| crystal | symmetry | method | ⟨d⟩ from the Mg site to its 8 NNs [Å] |
|---|---|---|---|
| SrMgO4 | C2 | DFT (r2SCAN) | 2.276 |
| MgOF | C2/m | DFT (r2SCAN) | 2.217 |